Calculations on Sb4Se3 [R-3m] with r2SCAN+rVV10 yield an ε1 at 633 nm of 23 and a dielectric loss factor ε″ at 633 nm wavelength of 33. With hybrid DFT (HSE06), we obtain for VCoSi [F-43m] a calculated Eg (direct) of 2.01 eV and a calculated fundamental gap including spin–orbit effects of 1.51 eV.